[ωB97M-V//ωB97X-D3(BJ)] gaseous GeH3(SMe), name: (methanethiolato)germane: S 3p share of the orbital emptied by vertical ionization = 87 %, H 1s share of the orbital emptied by vertical ionization = 12 %, root-mean-square radius of the orbital emptied by vertical ionization = 1.6 Å